Relaxed structures from a DFT study of a neutral Bi atom on Si's site in clean Si(001)-2×1, strained by −3.0% in its plane

They can include metastable forms and reference structures, such as a clean host or a free molecule. Learned potentials proposed many of the starting structures, and made any amorphous part.

A slab (BiH32Si223, net moment 1 μB), relaxed in r2SCAN+rVV10 with the first 64 atoms held:
256
Lattice="14.9135 0 0 0 14.9135 0 0 0 32.5" pbc="T T F"
H 1.111 1.864 6
H 2.618 1.864 6
H 4.839 1.864 6
H 6.346 1.864 6
H 8.568 1.864 6
H 10.074 1.864 6
H 12.296 1.864 6
H 13.803 1.864 6
H 1.111 5.593 6
H 2.618 5.593 6
H 4.839 5.593 6
H 6.346 5.593 6
H 8.568 5.593 6
H 10.074 5.593 6
H 12.296 5.593 6
H 13.803 5.593 6
H 1.111 9.321 6
H 2.618 9.321 6
H 4.839 9.321 6
H 6.346 9.321 6
H 8.568 9.321 6
H 10.074 9.321 6
H 12.296 9.321 6
H 13.803 9.321 6
H 1.111 13.049 6
H 2.618 13.049 6
H 4.839 13.049 6
H 6.346 13.049 6
H 8.568 13.049 6
H 10.074 13.049 6
H 12.296 13.049 6
H 13.803 13.049 6
Si 0 1.864 6.993
Si 3.728 1.864 6.993
Si 7.457 1.864 6.993
Si 11.185 1.864 6.993
Si 0 5.593 6.993
Si 3.728 5.593 6.993
Si 7.457 5.593 6.993
Si 11.185 5.593 6.993
Si 0 9.321 6.993
Si 3.728 9.321 6.993
Si 7.457 9.321 6.993
Si 11.185 9.321 6.993
Si 0 13.049 6.993
Si 3.728 13.049 6.993
Si 7.457 13.049 6.993
Si 11.185 13.049 6.993
Si 0 0 8.38
Si 3.728 0 8.38
Si 7.457 0 8.38
Si 11.185 0 8.38
Si 0 3.728 8.38
Si 3.728 3.728 8.38
Si 7.457 3.728 8.38
Si 11.185 3.728 8.38
Si 0 7.457 8.38
Si 3.728 7.457 8.38
Si 7.457 7.457 8.38
Si 11.185 7.457 8.38
Si 0 11.185 8.38
Si 3.728 11.185 8.38
Si 7.457 11.185 8.38
Si 11.185 11.185 8.38
Si 1.864 0 9.764
Si 5.593 0 9.771
Si 9.321 0 9.764
Si 13.049 0.001 9.772
Si 1.864 3.728 9.765
Si 5.593 3.728 9.771
Si 9.321 3.728 9.764
Si 13.049 3.728 9.772
Si 1.864 7.457 9.764
Si 5.593 7.457 9.771
Si 9.321 7.457 9.764
Si 13.049 7.457 9.772
Si 1.864 11.185 9.764
Si 5.593 11.185 9.771
Si 9.321 11.185 9.764
Si 13.049 11.184 9.771
Si 1.864 1.864 11.149
Si 9.321 1.864 11.15
Si 1.864 5.593 11.15
Si 9.321 5.593 11.149
Si 1.864 9.321 11.149
Si 9.321 9.321 11.149
Si 9.32 13.049 11.149
Si 5.593 1.864 11.163
Si 13.049 1.864 11.164
Si 5.593 5.593 11.163
Si 13.049 5.593 11.163
Si 5.594 9.321 11.163
Si 13.05 9.321 11.164
Si 1.864 13.049 11.15
Si 5.593 13.049 11.163
Si 13.047 13.049 11.161
Si 0.008 1.863 12.546
Si 3.721 1.865 12.544
Si 7.465 1.863 12.546
Si 11.177 1.864 12.547
Si 0.007 5.593 12.545
Si 3.721 5.594 12.545
Si 7.465 5.593 12.545
Si 11.177 5.593 12.546
Si 0.009 9.32 12.546
Si 3.721 9.322 12.544
Si 7.465 9.321 12.546
Si 11.177 9.322 12.546
Si 0.005 13.049 12.543
Si 3.721 13.048 12.545
Si 7.464 13.049 12.545
Si 11.175 13.048 12.544
Si 3.719 0 13.932
Si 7.474 -0.001 13.935
Si 0.01 3.729 13.934
Si 3.712 3.729 13.934
Si 7.467 3.729 13.934
Si 11.167 3.73 13.936
Si 0.016 7.456 13.937
Si 3.72 7.458 13.933
Si 7.476 7.457 13.936
Si 11.175 7.458 13.935
Si 0.01 11.186 13.932
Si 3.715 11.184 13.936
Si 7.467 11.185 13.935
Si 11.167 11.186 13.936
Si 0.013 14.911 13.935
Si 11.173 14.912 13.934
Si 1.86 3.73 15.349
Si 5.589 3.729 15.298
Si 13.045 3.729 15.297
Si 1.87 7.458 15.349
Si 5.598 7.46 15.297
Si 13.052 7.457 15.301
Si 1.861 11.188 15.346
Si 5.592 11.184 15.302
Si 13.046 11.184 15.295
Si 1.867 14.909 15.344
Si 5.596 14.911 15.297
Si 13.049 14.912 15.3
Si 9.315 3.729 15.352
Si 9.327 7.458 15.353
Si 9.315 11.184 15.353
Si 9.325 14.911 15.352
Si 1.853 1.86 16.739
Si 5.59 1.863 16.674
Si 9.318 1.863 16.749
Si 13.038 1.866 16.676
Si 1.866 5.594 16.75
Si 5.593 5.595 16.676
Si 13.047 5.591 16.679
Si 1.861 9.325 16.745
Si 5.6 9.32 16.682
Si 13.046 9.323 16.678
Si 5.598 13.05 16.681
Si 13.055 13.045 16.677
Si 9.323 5.594 16.752
Si 9.323 9.321 16.755
Si 1.877 13.049 16.75
Si 9.323 13.048 16.753
Si 3.753 1.853 18.087
Si 7.416 1.859 18.1
Si 11.213 1.873 18.11
Si 14.867 1.861 18.095
Si 3.768 5.596 18.103
Si 7.419 5.601 18.103
Si 11.221 5.589 18.109
Si 14.877 5.598 18.101
Si 3.763 9.336 18.094
Si 7.427 9.318 18.115
Si 11.222 9.323 18.11
Si 14.876 9.322 18.1
Si 3.776 13.047 18.113
Si 7.423 13.049 18.11
Si 11.227 13.037 18.101
Si 14.889 13.049 18.096
Si 3.775 0.004 19.496
Si 7.383 0.001 19.501
Si 3.779 3.714 19.472
Si 7.416 3.729 19.478
Si 11.24 3.733 19.515
Si 14.852 3.727 19.479
Si 3.756 7.474 19.478
Si 7.392 7.453 19.511
Si 11.222 7.454 19.494
Si 14.827 7.461 19.494
Si 3.828 11.183 19.508
Si 7.435 11.186 19.5
Si 11.266 11.183 19.507
Si 14.893 11.188 19.487
Si 11.23 14.908 19.477
Si 14.847 14.912 19.485
Si 1.85 0.001 20.77
Si 1.859 3.723 20.753
Si 9.31 3.734 20.799
Si 1.837 7.472 20.764
Si 9.313 7.45 20.795
Si 1.901 11.184 20.773
Si 9.348 11.166 20.794
Si 9.315 14.899 20.76
Si 5.602 3.683 20.947
Si 5.574 0.002 21.003
Si 13.064 3.74 20.995
Si 5.555 7.502 20.976
Si 13.02 7.458 20.995
Si 5.645 11.174 21.007
Si 13.097 11.187 20.982
Si 13.031 14.906 20.969
Si 9.338 1.846 22.128
Si 1.868 1.87 22.135
Si 1.793 5.593 22.105
Si 9.336 13.047 22.145
Si 1.881 13.051 22.139
Si 9.375 5.593 22.167
Si 1.891 9.324 22.152
Si 9.377 9.306 22.164
Si 5.385 5.574 22.275
Si 5.604 1.869 22.438
Si 13.066 1.854 22.388
Si 13.012 5.598 22.434
Si 13.069 9.33 22.408
Si 5.614 13.047 22.426
Si 13.066 13.053 22.403
Si 5.646 9.324 22.467
Si 0.095 1.743 23.697
Si 7.587 1.701 23.699
Si 3.632 1.998 23.704
Si 11.12 1.956 23.682
Si 3.536 5.47 23.669
Si 0.06 5.716 23.698
Si 0.106 9.202 23.7
Si 7.635 9.239 23.739
Si 3.665 9.449 23.721
Si 11.129 9.401 23.697
Si 3.651 12.939 23.706
Si 11.118 12.934 23.701
Si 0.107 13.164 23.695
Si 7.571 13.183 23.716
Si 11.071 5.541 23.752
Bi 7.396 5.771 24
Si 2.739 0.007 24.444
Si 0.979 3.734 24.438
Si 2.716 7.48 24.44
Si 1.005 11.182 24.449
Si 8.537 11.232 24.421
Si 10.197 14.9 24.447
Si 8.652 3.548 24.55
Si 10.503 7.506 24.864
Si 3.178 3.742 25.242
Si 0.523 7.456 25.238
Si 3.203 11.198 25.245
Si 10.721 11.178 25.214
Si 0.541 14.911 25.232
Si 10.84 3.702 25.253
Si 8.003 14.902 25.271
Si 8.215 7.8 25.574

A slab (BiH32Si223, net moment 1 μB), relaxed in r2SCAN+rVV10 with the first 64 atoms held:
256
Lattice="14.9135 0 0 0 14.9135 0 0 0 32.5" pbc="T T F"
H 1.111 1.864 6
H 2.618 1.864 6
H 4.839 1.864 6
H 6.346 1.864 6
H 8.568 1.864 6
H 10.074 1.864 6
H 12.296 1.864 6
H 13.803 1.864 6
H 1.111 5.593 6
H 2.618 5.593 6
H 4.839 5.593 6
H 6.346 5.593 6
H 8.568 5.593 6
H 10.074 5.593 6
H 12.296 5.593 6
H 13.803 5.593 6
H 1.111 9.321 6
H 2.618 9.321 6
H 4.839 9.321 6
H 6.346 9.321 6
H 8.568 9.321 6
H 10.074 9.321 6
H 12.296 9.321 6
H 13.803 9.321 6
H 1.111 13.049 6
H 2.618 13.049 6
H 4.839 13.049 6
H 6.346 13.049 6
H 8.568 13.049 6
H 10.074 13.049 6
H 12.296 13.049 6
H 13.803 13.049 6
Si 0 1.864 6.993
Si 3.728 1.864 6.993
Si 7.457 1.864 6.993
Si 11.185 1.864 6.993
Si 0 5.593 6.993
Si 3.728 5.593 6.993
Si 7.457 5.593 6.993
Si 11.185 5.593 6.993
Si 0 9.321 6.993
Si 3.728 9.321 6.993
Si 7.457 9.321 6.993
Si 11.185 9.321 6.993
Si 0 13.049 6.993
Si 3.728 13.049 6.993
Si 7.457 13.049 6.993
Si 11.185 13.049 6.993
Si 0 0 8.38
Si 3.728 0 8.38
Si 7.457 0 8.38
Si 11.185 0 8.38
Si 0 3.728 8.38
Si 3.728 3.728 8.38
Si 7.457 3.728 8.38
Si 11.185 3.728 8.38
Si 0 7.457 8.38
Si 3.728 7.457 8.38
Si 7.457 7.457 8.38
Si 11.185 7.457 8.38
Si 0 11.185 8.38
Si 3.728 11.185 8.38
Si 7.457 11.185 8.38
Si 11.185 11.185 8.38
Si 1.864 0 9.764
Si 5.593 0 9.772
Si 9.321 0 9.764
Si 13.049 0 9.771
Si 1.864 3.728 9.764
Si 5.593 3.728 9.771
Si 9.321 3.728 9.764
Si 13.049 3.728 9.772
Si 1.865 7.457 9.764
Si 5.593 7.457 9.771
Si 9.321 7.457 9.764
Si 13.049 7.457 9.772
Si 1.864 11.185 9.764
Si 5.592 11.185 9.771
Si 9.321 11.185 9.764
Si 13.049 11.185 9.771
Si 1.865 1.864 11.15
Si 9.321 1.864 11.15
Si 1.865 5.593 11.149
Si 9.32 5.593 11.149
Si 9.321 9.321 11.15
Si 1.865 13.049 11.15
Si 9.32 13.049 11.148
Si 5.593 1.864 11.163
Si 13.049 1.864 11.164
Si 5.593 5.592 11.163
Si 13.048 5.593 11.163
Si 1.865 9.322 11.15
Si 5.593 9.321 11.163
Si 13.049 9.321 11.164
Si 5.593 13.049 11.162
Si 13.047 13.049 11.162
Si 0.009 1.864 12.546
Si 3.722 1.863 12.546
Si 7.465 1.864 12.546
Si 11.177 1.864 12.546
Si 0.008 5.593 12.544
Si 3.721 5.593 12.545
Si 7.465 5.592 12.545
Si 11.176 5.593 12.545
Si 0.009 9.322 12.545
Si 3.722 9.321 12.546
Si 7.465 9.321 12.546
Si 11.177 9.321 12.546
Si 0.006 13.048 12.541
Si 3.722 13.049 12.546
Si 7.464 13.048 12.545
Si 11.175 13.05 12.544
Si 3.716 -0.001 13.936
Si 7.467 -0.001 13.934
Si 11.166 -0.001 13.935
Si 0.017 3.73 13.934
Si 3.719 3.729 13.934
Si 7.475 3.728 13.935
Si 11.174 3.729 13.934
Si 0.01 7.456 13.933
Si 3.712 7.457 13.935
Si 7.466 7.457 13.935
Si 11.166 7.457 13.936
Si 0.015 11.187 13.934
Si 3.722 11.186 13.935
Si 7.474 11.185 13.936
Si 11.173 11.187 13.935
Si 0.011 14.91 13.931
Si 1.869 3.729 15.348
Si 5.597 3.729 15.298
Si 13.052 3.731 15.297
Si 1.859 7.456 15.349
Si 5.589 7.458 15.3
Si 13.045 7.458 15.295
Si 1.869 11.188 15.346
Si 5.599 11.187 15.302
Si 13.05 11.187 15.297
Si 1.861 14.907 15.345
Si 5.593 14.911 15.303
Si 13.046 14.912 15.293
Si 9.326 3.729 15.352
Si 9.314 7.458 15.352
Si 9.324 11.185 15.353
Si 9.314 14.912 15.352
Si 1.859 1.858 16.739
Si 5.597 1.866 16.679
Si 13.048 1.862 16.671
Si 5.594 5.592 16.678
Si 13.047 5.596 16.676
Si 1.855 9.324 16.742
Si 5.591 9.322 16.681
Si 13.04 9.322 16.674
Si 5.602 13.049 16.688
Si 13.055 13.052 16.676
Si 9.32 1.864 16.75
Si 1.864 5.592 16.75
Si 9.32 5.594 16.753
Si 9.316 9.321 16.753
Si 1.878 13.047 16.752
Si 9.321 13.049 16.754
Si 3.759 1.849 18.089
Si 7.423 1.87 18.109
Si 11.223 1.861 18.099
Si 14.875 1.86 18.094
Si 3.767 5.595 18.103
Si 7.418 5.592 18.108
Si 11.22 5.601 18.105
Si 14.875 5.59 18.101
Si 3.754 9.331 18.093
Si 7.416 9.326 18.111
Si 11.215 9.318 18.106
Si 14.868 9.324 18.096
Si 3.777 13.046 18.115
Si 7.428 13.046 18.121
Si 14.889 13.044 18.096
Si 11.226 13.053 18.099
Si 3.822 0.002 19.502
Si 7.434 0.008 19.5
Si 11.272 0.001 19.494
Si 3.751 3.714 19.47
Si 7.389 3.733 19.507
Si 11.222 3.729 19.48
Si 14.827 3.72 19.486
Si 3.783 7.471 19.482
Si 7.416 7.456 19.495
Si 11.247 7.459 19.509
Si 14.853 7.459 19.481
Si 3.777 11.179 19.505
Si 7.389 11.18 19.516
Si 11.225 11.19 19.483
Si 14.843 11.184 19.49
Si 14.893 14.908 19.481
Si 9.357 0.018 20.78
Si 1.835 3.717 20.759
Si 9.315 3.746 20.784
Si 1.86 7.465 20.756
Si 9.325 7.48 20.795
Si 1.847 11.182 20.774
Si 9.318 11.18 20.783
Si 1.897 14.91 20.771
Si 5.637 0.008 21.001
Si 5.549 3.688 20.968
Si 13.015 3.726 20.98
Si 5.598 7.505 20.969
Si 13.065 7.455 20.995
Si 5.575 11.17 21.014
Si 13.027 11.183 20.974
Si 13.095 14.899 20.975
Si 1.881 1.862 22.14
Si 1.784 5.592 22.106
Si 9.354 5.608 22.141
Si 1.864 9.316 22.143
Si 1.873 13.047 22.142
Si 9.331 13.058 22.134
Si 9.358 1.887 22.153
Si 9.322 9.334 22.173
Si 5.37 5.599 22.289
Si 5.613 1.865 22.448
Si 13.071 1.85 22.388
Si 13.006 5.582 22.414
Si 13.04 9.331 22.406
Si 13.056 13.039 22.406
Si 5.601 13.051 22.419
Si 5.62 9.316 22.471
Si 3.643 1.74 23.72
Si 11.148 1.702 23.708
Si 0.102 1.97 23.691
Si 7.598 1.952 23.715
Si 0.046 5.466 23.693
Si 3.52 5.718 23.68
Si 11.067 5.704 23.729
Si 3.63 9.188 23.708
Si 11.107 9.172 23.721
Si 0.083 9.436 23.693
Si 7.604 9.429 23.739
Si 0.096 12.923 23.699
Si 7.561 12.927 23.698
Si 11.097 13.127 23.692
Si 3.643 13.159 23.707
Bi 7.419 5.566 23.963
Si 2.691 3.709 24.439
Si 0.963 7.448 24.441
Si 2.735 11.176 24.449
Si 10.179 11.153 24.45
Si 0.998 14.902 24.448
Si 8.503 14.879 24.42
Si 10.251 3.665 24.47
Si 8.419 7.717 25.1
Si 0.497 3.721 25.231
Si 3.16 7.448 25.249
Si 0.535 11.177 25.233
Si 7.986 11.209 25.243
Si 3.196 14.902 25.245
Si 10.69 14.871 25.238
Si 10.8 7.458 25.306
Si 8.127 3.453 25.481

A slab (BiH32Si223, net moment 1 μB), relaxed in r2SCAN+rVV10 with the first 64 atoms held:
256
Lattice="14.9135 0 0 0 14.9135 0 0 0 32.5" pbc="T T F"
H 1.111 1.864 6
H 2.618 1.864 6
H 4.839 1.864 6
H 6.346 1.864 6
H 8.568 1.864 6
H 10.074 1.864 6
H 12.296 1.864 6
H 13.803 1.864 6
H 1.111 5.593 6
H 2.618 5.593 6
H 4.839 5.593 6
H 6.346 5.593 6
H 8.568 5.593 6
H 10.074 5.593 6
H 12.296 5.593 6
H 13.803 5.593 6
H 1.111 9.321 6
H 2.618 9.321 6
H 4.839 9.321 6
H 6.346 9.321 6
H 8.568 9.321 6
H 10.074 9.321 6
H 12.296 9.321 6
H 13.803 9.321 6
H 1.111 13.049 6
H 2.618 13.049 6
H 4.839 13.049 6
H 6.346 13.049 6
H 8.568 13.049 6
H 10.074 13.049 6
H 12.296 13.049 6
H 13.803 13.049 6
Si 0 1.864 6.993
Si 3.728 1.864 6.993
Si 7.457 1.864 6.993
Si 11.185 1.864 6.993
Si 0 5.593 6.993
Si 3.728 5.593 6.993
Si 7.457 5.593 6.993
Si 11.185 5.593 6.993
Si 0 9.321 6.993
Si 3.728 9.321 6.993
Si 7.457 9.321 6.993
Si 11.185 9.321 6.993
Si 0 13.049 6.993
Si 3.728 13.049 6.993
Si 7.457 13.049 6.993
Si 11.185 13.049 6.993
Si 0 0 8.38
Si 3.728 0 8.38
Si 7.457 0 8.38
Si 11.185 0 8.38
Si 0 3.728 8.38
Si 3.728 3.728 8.38
Si 7.457 3.728 8.38
Si 11.185 3.728 8.38
Si 0 7.457 8.38
Si 3.728 7.457 8.38
Si 7.457 7.457 8.38
Si 11.185 7.457 8.38
Si 0 11.185 8.38
Si 3.728 11.185 8.38
Si 7.457 11.185 8.38
Si 11.185 11.185 8.38
Si 1.864 -0.001 9.765
Si 5.593 0 9.771
Si 9.321 0 9.764
Si 13.049 0.001 9.771
Si 1.864 3.729 9.764
Si 5.593 3.728 9.771
Si 9.321 3.728 9.764
Si 13.049 3.728 9.772
Si 1.864 7.457 9.765
Si 5.593 7.457 9.771
Si 9.321 7.457 9.764
Si 13.05 7.457 9.772
Si 1.864 11.186 9.765
Si 5.593 11.185 9.771
Si 9.321 11.185 9.764
Si 13.049 11.185 9.772
Si 1.864 1.864 11.149
Si 9.322 1.864 11.149
Si 9.321 5.592 11.149
Si 1.864 9.321 11.149
Si 9.322 9.321 11.15
Si 9.32 13.05 11.149
Si 5.594 1.864 11.162
Si 13.05 1.864 11.164
Si 1.863 5.592 11.15
Si 5.593 5.592 11.163
Si 13.049 5.592 11.164
Si 5.594 9.321 11.162
Si 13.05 9.321 11.164
Si 1.863 13.05 11.152
Si 5.593 13.05 11.163
Si 13.048 13.05 11.161
Si 0.009 1.864 12.546
Si 3.722 1.864 12.543
Si 7.465 1.863 12.545
Si 11.177 1.864 12.546
Si 0.007 5.591 12.547
Si 3.721 5.592 12.545
Si 7.465 5.591 12.545
Si 11.177 5.593 12.546
Si 0.009 9.321 12.546
Si 3.721 9.322 12.544
Si 7.465 9.321 12.546
Si 11.177 9.321 12.546
Si 0.004 13.05 12.546
Si 7.465 13.049 12.545
Si 3.721 13.051 12.545
Si 11.176 13.051 12.544
Si 0.009 0 13.935
Si 3.715 0.002 13.935
Si 7.468 0 13.935
Si 11.168 0 13.935
Si 0.015 3.727 13.938
Si 3.719 3.727 13.932
Si 7.476 3.727 13.935
Si 11.176 3.728 13.935
Si 0.008 7.456 13.935
Si 3.711 7.457 13.932
Si 7.467 7.456 13.934
Si 11.167 7.457 13.935
Si 0.014 11.185 13.935
Si 3.721 11.186 13.933
Si 7.475 11.185 13.935
Si 11.174 11.188 13.933
Si 5.592 0 15.3
Si 13.044 0.006 15.299
Si 1.87 3.726 15.349
Si 5.598 3.724 15.295
Si 13.051 3.728 15.302
Si 1.86 7.456 15.348
Si 5.587 7.457 15.296
Si 13.043 7.456 15.299
Si 1.869 11.19 15.345
Si 5.598 11.187 15.298
Si 13.049 11.185 15.299
Si 1.862 14.91 15.347
Si 9.317 0.001 15.352
Si 9.327 3.727 15.352
Si 9.315 7.456 15.352
Si 9.326 11.188 15.351
Si 1.86 1.859 16.745
Si 5.599 1.864 16.681
Si 13.039 1.867 16.687
Si 1.863 5.591 16.747
Si 5.59 5.59 16.67
Si 13.045 5.593 16.681
Si 1.854 9.326 16.74
Si 5.593 9.321 16.676
Si 9.32 9.322 16.748
Si 13.035 9.319 16.679
Si 5.6 13.05 16.681
Si 13.06 13.054 16.673
Si 9.325 1.864 16.754
Si 9.324 5.591 16.751
Si 1.879 13.05 16.751
Si 9.325 13.051 16.752
Si 3.763 1.845 18.094
Si 7.428 1.861 18.11
Si 11.215 1.871 18.124
Si 14.874 1.865 18.1
Si 3.765 5.587 18.099
Si 7.416 5.587 18.095
Si 11.219 5.592 18.112
Si 14.877 5.589 18.1
Si 3.756 9.331 18.087
Si 7.421 9.327 18.102
Si 11.21 9.31 18.115
Si 14.868 9.328 18.093
Si 3.779 13.048 18.114
Si 7.425 13.05 18.11
Si 11.233 13.06 18.094
Si 14.892 13.054 18.097
Si 14.893 0.001 19.488
Si 3.743 3.71 19.475
Si 7.387 3.731 19.495
Si 11.207 3.74 19.516
Si 14.818 3.726 19.493
Si 11.236 7.446 19.518
Si 3.777 7.466 19.469
Si 7.423 7.454 19.476
Si 14.851 7.462 19.474
Si 3.781 11.178 19.499
Si 7.388 11.185 19.501
Si 11.237 11.195 19.474
Si 14.851 11.191 19.485
Si 3.83 14.912 19.509
Si 7.444 14.912 19.504
Si 11.274 14.91 19.502
Si 1.858 7.465 20.75
Si 1.903 0.002 20.773
Si 9.362 0.009 20.794
Si 1.827 3.712 20.765
Si 9.281 3.75 20.812
Si 9.31 7.436 20.81
Si 1.854 11.183 20.77
Si 9.322 11.21 20.756
Si 5.605 7.501 20.939
Si 5.65 0 21.008
Si 13.098 0.006 20.985
Si 5.555 3.679 20.958
Si 13.018 3.732 21.002
Si 13.065 7.447 20.991
Si 5.581 11.177 21.006
Si 13.036 11.198 20.97
Si 9.409 1.877 22.147
Si 1.783 5.595 22.1
Si 1.873 9.315 22.137
Si 9.348 9.344 22.108
Si 1.885 13.048 22.136
Si 1.884 1.86 22.156
Si 9.351 5.594 22.217
Si 9.344 13.049 22.162
Si 5.376 5.601 22.252
Si 13.053 1.859 22.418
Si 12.993 5.598 22.435
Si 5.612 9.305 22.438
Si 13.071 9.334 22.382
Si 5.622 13.043 22.434
Si 13.069 13.052 22.404
Si 5.624 1.863 22.451
Si 3.659 1.731 23.728
Si 7.634 1.842 23.684
Si 11.116 1.889 23.725
Si 0.096 1.984 23.705
Si 0.048 5.477 23.693
Si 3.533 5.712 23.656
Si 3.64 9.181 23.705
Si 11.122 9.239 23.669
Si 0.098 9.443 23.697
Si 7.608 9.456 23.68
Si 0.112 12.938 23.691
Si 7.576 12.876 23.734
Si 3.653 13.155 23.703
Si 11.131 13.185 23.718
Si 11.066 5.577 23.783
Bi 7.33 5.462 24.081
Si 2.71 3.705 24.432
Si 0.977 7.451 24.438
Si 2.745 11.172 24.444
Si 8.568 14.81 24.444
Si 1.004 0.008 24.452
Si 8.717 7.628 24.532
Si 10.212 11.212 24.453
Si 8.646 3.402 25.129
Si 10.751 0.056 25.204
Si 0.518 3.737 25.232
Si 10.984 3.705 25.228
Si 3.181 7.434 25.238
Si 10.89 7.47 25.24
Si 0.547 11.19 25.229
Si 3.205 14.893 25.248
Si 8.015 11.154 25.275
